CH3 on Mo(110) in the presence of preadsorbed Cp (2.3 × 10¹⁴ cm⁻²), A = 1.75 nm² / rev-vdW-DF2 / sum of net atomic Bader charges over the adsorbate: -0.55 e / adsorption-induced work function shift Δφ: 0.05 eV / largest harmonic frequency of the adsorbed species: 2770 cm⁻¹
BaAl2Si2 in I4/mmm, r2SCAN structure / PBEsol + Boltzmann transport with a constant mean free path (remark: the same calculation in r2SCAN missed its lab check) / apparent carrier conc. n_Hall at 295 K (from magnitude of avg. R_H): 0.762 ×10²² cm⁻³ / Hall mobility per nm of mean free path at 295 K: 2.57 cm² V⁻¹ s⁻¹
amorphous-phase InGaZnO4, reaction Ga-O + H2 → Ga-H + H-O of one molecule with one Ga-O bond, one typical scissile bond of 2.01 Å, first coordination shell of the attacked Ga: 5 O, of the leaving O: 2 Ga, 2 Zn at 89°, 106° and 126° from the bond / transition-state theory on r2SCAN+rVV10 (remark: not checked against measurements; a learned potential made the glass; other bonds change too; may be several orders of magnitude too high; the search is unsure in glasses with a metal; reducing the cations instead may be far more favourable; no tunnelling or back reaction) / log₁₀ of the elementary-step rate constant in s⁻¹ once the molecule has reached the bond, at 25 °C: 9.4 / decadic logarithm of the rate in s⁻¹, normalised per bond, with the dissolved molecules in equilibrium with 1 bar of gas at 25 °C: -29.6
Si in Fd-3m, ordered alloy with Sb on 1 of 16 Si sites, neutral Si15Sb cell of symmetry F-43m / r²SCAN / average lattice constant a (per host unit cell): 5.496 angstrom / misfit volume per Sb solute atom with respect to the pure host: 10.0 Å3
hydroxylated MgO(111), with 13.1 bridging OH per nm², band of the Mg-O stretch of OH bonded to three Mg (2 modes per cell) at the reacting site after the step O-H* + MoO2Cl2 → O-MoO2Cl* + HCl, simulation cell of 0.9 nm² / r2SCAN+rVV10 (remark: not checked against measurements; the product may have lower forms; less sure, as it couples to atoms that were held) / per-cell infrared absorption intensity for light polarized normal to the surface: 0.5 km/mol
F in place of one Si atom 0.6 Å below the Si-terminated hexagonal MoSi2(10-11) surface, F relaxes off the site / BEEF-vdW on rescaled rev-vdW-DF2 geometries (remark: the same calculation in rev-vdW-DF2 missed its lab check on pure metals; metastable, as a structure with a displaced host atom lies over 1 eV lower) / reaction energy for substituting F for Si, consuming HF(g) and yielding ½ H2(g) and Si(s): 0.36 eV / seg. energy (ref. like site at depth 4.5 Å, negative favors this site): -3.11 eV
α-quartz SiO2, Mg–S defect pair (Mg(Si)–S(O)), charge 0, atom: Mg with 4 O at 1.85 to 2.20 Å, part of the defect / r²SCAN / ground-state partial charge on magnesium from Bader analysis: 1.69 e
hydroxylated monoclinic HfO2(001) (bridging OH density 7.6 nm⁻²), loss peak (mostly the O-H stretch of hydrogen-bonded OH bonded to two Hf) in the infrared difference spectrum (after less before, reacting groups only, field normal to the surface, 20 cm-1 line width) of the step O-H* + SiMe3(NMe2) → O-SiMe3* + HNMe2, simulation cell of 1.1 nm² / r2SCAN+rVV10 (remark: not checked against measurements; the product may have lower forms) / I_IR lost per cell (one line of equal height): 8.2 km/mol